Calculated properties

Crystal; Space group; System; Functional; Remark; Result
t-zirconium(IV) oxide; -; substitutional Al impurity at the Zr site (Al_Zr), atoms exchanged with reservoirs of the pure elements; rev-vdW-DF2 with HSE06 band edges; not checked against measurements; "formation energy with the Fermi level at midgap 2.77 eV; q minimizing the formation energy E_f(q) at EF = Eg/2 above the VBM -1 e"
wurtzite AlN; P63mc; Au on Al's site, with the pure elements as reservoirs; HSE06; not checked against measurements; "formation energy with the Fermi level at midgap 7.94 eV; q minimizing the formation energy E_f(q) at EF = Eg/2 above the VBM -2 e; E_f(q = +1, EF = E_VBM) 7.66 eV; E_f(q = 0, EF = E_VBM) 8.83 eV; E_f(q = -1, EF = E_VBM) 10.78 eV; E_f(q = -2, EF = E_VBM) 13.54 eV"
c-boron nitride; -; H at an interstitial site (H_i), atoms exchanged with reservoirs of the pure elements; rev-vdW-DF2 with HSE06 band edges; not checked against measurements; "formation energy with the Fermi level at midgap 4.28 eV; q minimizing the formation energy E_f(q) at EF = Eg/2 above the VBM 1 e"
hafnium(IV) oxide; #137; substitutional Gd impurity at the Hf site (Gd_Hf), atoms exchanged with reservoirs of the pure elements; HSE06; "a hybrid suits this metal reservoir poorly; the guest's 4f shell is frozen; not checked against measurements"; "formation energy with the Fermi level at midgap 0.77 eV; q minimizing the formation energy E_f(q) at EF = Eg/2 above the VBM -1 e; E_f(q = -1, EF = E_VBM) 3.93 eV"
wurtzite zinc monoxide; -; substitutional Ga impurity at the Zn site (Ga_Zn), atoms exchanged with reservoirs of the pure elements; r2SCAN with HSE06 band edges; not checked against measurements; "formation energy with the Fermi level at midgap -1.80 eV; q minimizing the formation energy E_f(q) at EF = Eg/2 above the VBM 1 e"
hafnium zirconate; #65; substitutional Mg impurity at the Zr site (Mg_Zr), atoms exchanged with reservoirs of the pure elements; r2SCAN with HSE06 band edges; not checked against measurements; "formation energy with the Fermi level at midgap 3.97 eV; q minimizing the formation energy E_f(q) at EF = Eg/2 above the VBM -2 e"
rutile titanium(IV) oxide; -; substitutional Nb impurity at the Ti site (Nb_Ti), atoms exchanged with reservoirs of the pure elements; HSE06; "a hybrid suits this metal reservoir poorly; not checked against measurements"; "formation energy with the Fermi level at midgap 0.11 eV; q minimizing the formation energy E_f(q) at EF = Eg/2 above the VBM 1 e; E_f(q = +1, EF = E_VBM) -1.60 eV; E_f(q = 0, EF = E_VBM) 1.55 eV"
hexagonal moly disilicide; -; Cl at an interstitial site (Cl_i), atoms exchanged with reservoirs of the pure elements; r2SCAN with HSE06 band edges; "an unsure finite-size correction; a lower state may be missing; not checked against measurements"; "formation energy with the Fermi level at midgap 8.99 eV; q minimizing the formation energy E_f(q) at EF = Eg/2 above the VBM 1 e"